| Crystal | Space group | System | Theory | Remark | Formation enthalpy [eV atom⁻¹] | lab value |
|---|---|---|---|---|---|---|
| L12 LaPd3 | - | - | PBE | - | -0.80 | - |
| L10 FePd | P4/mmm | - | PBEsol | - | -0.03 | - |
| AlGaO3 | R-3 | - | MACE-MPA-0+D3(BJ) (machine-learned potential) | - | -2.67 | - |
| ordered ScIn0.5Ga0.5S3 | R3 | - | LDA | doubtful: it includes the strain energy of another functional's geometry | -1.32 | - |
| γ′-Ni3Al | Pm-3m | - | LDA | - | -0.47 | formation enthalpy -36.6 kcal/mol (L1_2) |
| In2GaAlP4 | R3m | - | LDA | - | -0.32 | - |
| ordered Cd0.625Zn0.375Te | Cm | - | PBE+D3 | - | -0.32 | - |
| Hf2N7Ti5 | C2/m | ordering with C2/m symmetry, 48% of pairs unlike | PBEsol | - | -1.94 | - |